[PBEsol on HSE06 geometries] monoclinic zirconium dioxide (P21/c), vanadium dopant on a Zr site, charge -1, spin 1, about C1 symmetry, nucleus: Zr with 7 O at 2.08 to 2.27 Å, 3.42 Å from the atom with the most spin (remark: hardly checked against measurements for such a metal; the isotropic part lacks core polarization): axial ⁹¹Zr hyperfine coupling b (A∥ = a + 2b) = -0.29 MHz
[r²SCAN on HSE06 geometries] zirconium orthosilicate (ZrSiO4) (I41/amd), H_i–La_Zr center, charge -1, spin 1/2, about C1 symmetry, nucleus: Zr with 8 O at 2.15 to 2.36 Å, with the most spin (remark: hardly checked against measurements for such a metal; this charge is never the stable one; the orbital term is left out, and may be large; the isotropic part lacks core polarization; in a test radical the isotropic part was over 25% off the all-electron value): axial ⁹¹Zr hyperfine coupling b (A∥ = a + 2b) = 22.1 MHz
[DD-PBE0 on HSE06 geometries] HfZrO4 (Pc), F on O's site next to La on Hf's site, polar orthorhombic phase, Hf and Zr in alternate (001) planes, charge -1, spin 1/2, on the O site with 1 Hf and 2 Zr at a mean 2.11 Å, about C1 symmetry, nucleus: Zr with 7 O at 2.07 to 2.21 Å, 3.31 Å from the atom with the most spin (remark: hardly checked against measurements for such a metal; the orbital term is left out, and may be large; the isotropic part lacks core polarization): axial ⁹¹Zr hyperfine coupling b (A∥ = a + 2b) = -3.37 MHz
[DD-PBE0 on HSE06 geometries] monoclinic hafnia, Zr_Hf–Sc_Hf center, charge 0, spin 1/2, about C1 symmetry, nucleus: Zr with 7 O at 2.02 to 2.28 Å, part of the defect, 3.77 Å from the atom with the most spin (remark: the isotropic part lacks core polarization): axial ⁹¹Zr hyperfine coupling b (A∥ = a + 2b) = -0.09 MHz
[DD-PBE0 on HSE06 geometries] aluminum nitride (AlN), Zr_Al–Zn_Al center, charge -1, spin 1/2, about Cs symmetry, nucleus: Zr with 5 N at 1.99 to 2.70 Å, part of the defect and with the most spin (remark: hardly checked against measurements for such a metal; the orbital term is left out, and may be large; the isotropic part lacks core polarization): axial ⁹¹Zr hyperfine coupling b (A∥ = a + 2b) = 19.3 MHz